Simulation summary

Calculations on an N vacancy near the SiO2/polar-GaN interfaces (5.9 Å into the GaN from interface 2 (N-face (000-1) GaN against SiO2), site bonded to 4 Ga) with DFT (r2SCAN) (remark: one site in one model; one charge is only metastable; the same calculation in HSE06 missed its lab check) yield a Fermi level position above the GaN VBM where the stable charge state changes between +2 and +1 of -0.06 eV and a Fermi level position above the GaN VBM where the stable charge state changes between 0 and -1 of 2.44 eV.
Calculations on interstitial H near the Si3N4/GaN(1-100) interface (depth of 1.3 Å in amorphous Si3N4 from interface 2, 1 N neighbor(s) in charge state +1, 1 Si neighbor(s) in charge state -1) with HISS (remark: one site in one model; one charge is only metastable; the H stays a proton, with its electrons on the stack's own atoms; its depth differs with its charge; the same calculation in HSE06 missed its lab check) yield a Fermi level position above the GaN VBM where the stable charge state changes between +1 and 0 of 5.68 eV.
With hybrid DFT (HSE06), we obtain for V_N near the Al2O3/GaN(0001) interface (N-face GaN(000-1)/Al2O3, interface no. 2, 0.9 Å on the GaN side) (remark: one site in one model; one charge is only metastable; includes a wider rearrangement of the stack; this method missed its lab check) a Fermi level position above the GaN VBM where the stable charge state changes between +1 and 0 of 3.84 eV.
Calculations on V_O near the Al2SiO5/GaN(0001) interface (4.0 Å on the Al2SiO5 side of interface 1 (Ga-face GaN(0001)/a-Al2SiO5), 2 Al + 1 Si coordinated site) with HISS (remark: one site in one model; a metastable level in HSE06; a nearby site is lower; a lower state of another sort isn't counted; includes a wider rearrangement of the stack; a lower structure may be missing; the same calculation in HSE06 missed its lab check) yield a Fermi level position above the GaN VBM where the stable charge state changes between +2 and +1 of 3.94 eV.
With HISS, we obtain for Ga vacancy near the interface of coherently strained Al0.25Ga0.75N on GaN(0001) (1.0 Å into the Al0.25Ga0.75N from interface 2, the N-face (000-1) of GaN against Al0.25Ga0.75N, site bonded to 4 N) (remark: one site in one model; a metastable level in HSE06; the defect moves or rebonds away from this site; not converged with the cell's size; the same calculation in HSE06 missed its lab check) a Fermi level position above the GaN VBM where the stable charge state changes between +3 and +2 of 1.33 eV.
With hybrid DFT (HSE06), we obtain for a Ga dangling bond (backed by three N) with added NH2 near the interface of HfO2 on GaN(0001) (Ga-face GaN(0001)/HfO2, interface no. 1, 0.7 Å on the GaN side) (remark: one site in one model; a lower structure may be missing; the passivant also bonds to other atoms; its depth differs with its charge; this method missed its lab check) a Fermi level position above the GaN VBM where the stable charge state changes between +2 and 0 of 0.81 eV.
Calculations on an N vacancy near the interface of pseudomorphic Al0.5Ga0.5N on GaN(0001) (6.1 Å into the GaN from interface 2, the N face, (000-1), of GaN against Al0.5Ga0.5N, at a site bonded to 4 Ga) with TASK (remark: one site in one model; one charge is only metastable; the same calculation in HSE06 missed its lab check) yield a Fermi level position above the GaN VBM where the stable charge state changes between +3 and +1 of -0.03 eV and a Fermi level position above the GaN VBM where the stable charge state changes between +2 and +1 of -0.12 eV.